tetragonal AlMoV$_{4}$ [P4/mmm, No. 123]; HSE06 hybrid DFT; DOS within ~0.2 eV of E$_{F}$: 0.493 states/eV per atom
BaRhGa [P4/nmm], on the lattice of SrRhGa; HSE06 hybrid DFT; DOS within ~0.2 eV of E$_{F}$: 0.199 states/eV per atom
AgCuCdSnSe2S2 [P1]; r2SCAN+rVV10; E$_{form}$: -0.5 eV/atom
Mg4HgTe5 [R3m]; MACE-MPA-0 (machine-learned potential); lowest ω$_{opt}$(Γ) (< 0 if imaginary): 19.92 1/cm
monoclinic Ag$_{2}$AuF$_{6}$Li$_{3}$ [C2/m, No. 12]; DFT (PBEsol); static dielectric constant ε$_{0}$: 8
VWB4 [Immm]; DFT (PBEsol); density: 9.382 g/cm^3; mean nearest-neighbour (NN) spacing: 1.935 angstrom; unit cell dimension a: 3.018 angstrom; lattice constant b: 5.237 angstrom; lattice parameter c: 6.227 angstrom; average distance from the V site to its 12 nearest neighbors: 2.332 angstrom
rhombohedral MgO$_{4}$Sc$_{2}$ [R3m, No. 160]; MACE-MPA-0 (machine-learned potential); bulk elastic modulus: 133 GPa
cubic AgGaHfPd [F$\bar{4}$3m, No. 216], cell parameters taken from HfPdCuGa; r2SCAN meta-GGA; mean nearest-neighbour (NN) spacing: 2.716 angstrom; average distance from the Ag site to its 8 nearest neighbors: 2.716 angstrom
hexagonal MoN$_{4}$RuTi$_{2}$ [P$\bar{6}$m2, No. 187], cell parameters taken from Ti$_{2}$NbMoN$_{4}$; r2SCAN meta-GGA; DOS within ~0.2 eV of E$_{F}$: 0.569 states/eV per atom
rhombohedral Cu$_{3}$S$_{3}$SeV [R3m, No. 160]; DFT (PBEsol); average volume per atom: 19 A^3/atom
cubic Li$_{7}$Zn [Fm$\bar{3}$m, No. 225]; PET-OMAD-S (machine-learned potential); G$_{VRH}$: 10.07 GPa; Young's modulus (Voigt–Reuss–Hill average): 25.86 GPa; elastic tensor component C$_{11}$: 26.32 GPa; elastic tensor component C$_{12}$: 16.78 GPa; elastic tensor component C$_{44}$: 16.52 GPa; VRH Poisson's ratio: 0.284
monoclinic Br$_{4}$LiNaSr [Cm, No. 8], at 2 gigapascals; HSE06 hybrid DFT; calculated bandgap: 5.6 eV
tetragonal MoNb$_{3}$Ta$_{4}$ [P4/mmm, No. 123]; PET-OMat-S (machine-learned potential); elastic tensor component C$_{44}$: 18.11 GPa; VRH Poisson's ratio: 0.431; longitudinal acoustic velocity (polycrystalline average): 4.184 km s⁻¹; polycrystalline transverse sound velocity: 1.452 km s⁻¹; Θ$_{D}$ (elastic): 187.9 K
rhombohedral N$_{4}$Sn$_{2}$Zr [R3m, No. 160]; DFT (PBEsol) (remark: doubtful: two programs disagree under PBEsol); E$_{form}$: -0.5 eV/atom
CdNiC2O6 [R-3], +2% biaxial strain in the (0001) plane; TASK; highest spin moment of any atom: 1.750 Bohr magnetons
rhombohedral Pd$_{3}$Sc$_{2}$Sn$_{2}$ [R3m, No. 160]; PET-OMAD-S (machine-learned potential); lowest ω$_{opt}$(Γ) (< 0 if imaginary): 70.97 1/cm